Simulation summary

Within HSE06 on r²SCAN geometries, an In atom (neighbours O at 2.02, 2.08, 2.10, 2.27 and 2.35 Å; nearest metal In at 3.28 Å; 6.81 Å from the defect) at an O vacancy holding one H (charge 0; as H on metal; the missing O was bonded to 2 In and 1 Zn; nearest metals In at 1.8 Å, In at 2.0 Å, In at 2.6 Å, Ga at 3.2 Å and Ga at 3.3 Å) in amorphous InGaZnO4 (cooled at 270 K/ps) (remark: a learned potential made the glass; this form is never the stable one in HSE06) is found to have a s-orbital spin population in the atom's PAW sphere of 0.002 electrons, a p-electron spin moment of the atom within its PAW sphere of 0.001 electrons and a spin-up minus spin-down d occupation in the atom's PAW sphere of 0.000 electrons.